Simulation summary

## Ca2ZnCd3Ga2Al2 (C2), [001]–[010] shear strain: +1.5%
HSE06 hybrid DFT results
density of states within about 0.2 eV of the Fermi energy: 0.264 states/eV per atom
strain energy: 0.494 meV per atom
shearing stress (τ): 0.478 GPa

## Ti3Ni3GeSi2 (P-62m)
DFT-LDA results
density of states within about 0.2 eV of the Fermi energy: 0.646 states/eV per atom

## PtNiAl2 (Cm)
HSEsol results
density of states within about 0.2 eV of the Fermi energy: 0.163 states/eV per atom
average Fermi velocity: 8.589 10⁵ m/s

## CoSn2 (I4/mcm), +3% uniaxial strain along [110], other dimensions held
LDA+SOC results
density of states within about 0.2 eV of the Fermi energy: 0.534 states/eV per atom

## OsSi2 (Fm-3m), with the lattice vectors of FeSi2
HSE06 hybrid DFT results
density of states within about 0.2 eV of the Fermi energy: 0.470 states/eV per atom
average Fermi velocity: 8.356 10⁵ m/s

## Be2SnGeBi2As2 (C2)
DFT-LDA results
density of states within about 0.2 eV of the Fermi energy: 0.050 states/eV per atom

## MgRuPdIn (F-43m)
DFT-LDA results
density of states within about 0.2 eV of the Fermi energy: 0.404 states/eV per atom
average Fermi velocity: 5.679 10⁵ m/s

## rock-salt ZnSe, biaxial ε∥ = +2%, (001) plane
HSE06 hybrid DFT results
density of states within about 0.2 eV of the Fermi energy: 0.165 states/eV per atom
average Fermi velocity: 3.811 10⁵ m/s
strain energy: 6.022 meV per atom
mean in-plane normal stress in the tension-positive convention: 2.393 GPa

## HfTa2C3 (Immm)
HSE06 hybrid DFT results
density of states within about 0.2 eV of the Fermi energy: 0.232 states/eV per atom
modulus of rigidity (Hill average): 237.4 GPa
E_Hill: 570.1 GPa
Hill-averaged Poisson ratio: 0.201
longitudinal sound speed in the polycrystalline material: 6.739 km/s
shear sound speed (polycrystalline): 4.122 km/s

## Ti3Se (Cmcm)
r2SCAN meta-GGA results
density of states within about 0.2 eV of the Fermi energy: 0.695 states/eV per atom

## LuCo4Au (F-43m)
r2SCAN meta-GGA results
remark: doubtful
density of states within about 0.2 eV of the Fermi energy: 0.934 states/eV per atom

## SnGeSi (P-3m1), +3% biaxial strain in the (0001) plane
HLE17 results
density of states within about 0.2 eV of the Fermi energy: 0.047 states/eV per atom